Bi2As2TeS5 [P-1] by r2SCAN+D4 => ΔEf -0.2 eV/atom
HgB2S4 [I-4], compare: mixture by PBEsol against the same mixture => energy above the competing phase assemblage at the GGA-PBEsol level -17 meV atom⁻¹
Ce2CdN2Se2 [P4_2/nmc] by r2SCAN+rVV10 => magnetic moment 0.0 μB per atom
LiRhGe [P4/nmm] by DFT (PBE) => D_calc 5.96 g/cm³, ΔE vs. competing phases -49 meV atom⁻¹, cohesive energy per atom 4.26 eV/atom, N(EF) 0.21 per eV per atom
LiBaPb2MgF9 [Cm] by an optimally tuned hybrid with spin-orbit coupling => computed bandgap energy 7.7 eV
CoHBO3 [Cc] by r2SCAN meta-GGA => D_calc 3.88 g/cm³, cohesive energy per atom 5.33 eV/atom
Cs2ThF6 [P-3m1] by HSE06 hybrid DFT => computed smallest direct gap 8.57 eV, D_calc 4.99 g/cm³, ΔE vs. competing phases 52 meV atom⁻¹
CsCoBr3 [P6_3/mmc] by PBEsol+U => high-frequency dielectric constant ε∞ 3.83, frequency of the lowest Γ-point optical mode 35 cm^-1, highest phonon frequency at Γ with the non-analytical term correction 219 cm^-1